Computed values

compound & space group & functional & electrons per atom (filled shells, Bi 6s) & band centre from the Fermi level (filled shells, Bi 6s) [eV] & electrons per atom (filled shells, Bi 6p) & band centre from the Fermi level (filled shells, Bi 6p) [eV] & electrons per atom (filled shells, Sb 5s) & band centre from the Fermi level (filled shells, Sb 5s) [eV] \\
\hline
monoclinic Bi₃SbTe₂ & C2/c & r2SCAN+rVV10 & 1.9 & -11.20 & 2.9 & -3.28 & 1.7 & -9.35 \\